Q: What does r2SCAN ΔSCF on r2SCAN+rVV10 geometries give for a surface O atom (bonded to 3 Hf, and to W of the adsorbate; 1.0 Å below the adsorbate-free surface's top heavy atom) beside intact adsorbed W(NtBu)2(NMe2)2 on HfO₂(-111) (monoclinic, hydroxylated, 2.3 terminal OH nm⁻² + 2.3 bridging OH nm⁻²) (coverage = 0.57/nm2) (remark: its lab check passed, but had no case like this; at best metastable, as a reacted form is lower)?
A: The O 1s binding energy (referenced to the vacuum level of the adsorbate-free surface, calibrated to one measured line) is 535.19 eV, the O 1s core-level shift with respect to the substrate line is -0.01 eV, the initial-state component of the O 1s binding energy shift with respect to the substrate line is 0.15 eV and the final-state (screening) contribution to the O 1s binding energy shift from the substrate line is -0.16 eV.

Q: What does r2SCAN ΔSCF on r2SCAN+rVV10 geometries give for a surface O atom (bonded to 2 H and Ti; donating an H bond to O; 0.4 Å above the adsorbate-free surface's top heavy atom) beside reacted MeSO3H (split into CH3O3S (on Ti) and H (on O)) on hydroxylated anatase TiO2(001), with 4.7 terminal OH per nm² (coverage 0.78 per nm²) (remark: its lab check passed, but had no case like this; the real surface's full reconstruction is left out; other products may be lower)?
A: The O 1s binding energy (referenced to the vacuum level of the adsorbate-free surface, calibrated to one measured line) is 539.26 eV, the O 1s core-level shift with respect to the substrate line is 3.61 eV, the initial-state component of the O 1s binding energy shift with respect to the substrate line is 1.26 eV and the final-state (screening) contribution to the O 1s binding energy shift from the substrate line is 2.35 eV.

Task: estimate the PBEsol ΔSCF on r2SCAN+rVV10 geometries result for an O atom (in C10H14IrO4; bonded to C and Ir; O-C 1.28 Å, O-Ir 2.04 Å) of the adsorbed product of the step O-H* + Ir(acac)3 → O-Ir(acac)2* + Hacac on hydroxylated α-Al2O3(0001), with 15.3 bridging OH per nm² (coverage 0.73 per nm²) (remark: its lab check passed, but had no case like this; the product may have lower forms).
Answer: O 1s binding energy (referenced to the vacuum level of the adsorbate-free surface, calibrated to one measured line) 535.45 eV and O 1s core-level shift with respect to the substrate line 1.11 eV

Task: estimate the PBEsol ΔSCF on r2SCAN+rVV10 geometries result for a surface O atom (bonded to Si, and to W of the adsorbate; 0.1 Å above the adsorbate-free surface's top heavy atom) beside the adsorbed product of the step O-H* + WF6 → O-WF5* + HF on 4H-SiC(0001), with one OH on each top Si atom (coverage 1.02 per nm²) (remark: its lab check passed, but had no case like this; an idealized termination; the product may have lower forms).
Answer: O 1s binding energy (referenced to the vacuum level of the adsorbate-free surface, calibrated to one measured line) 537.11 eV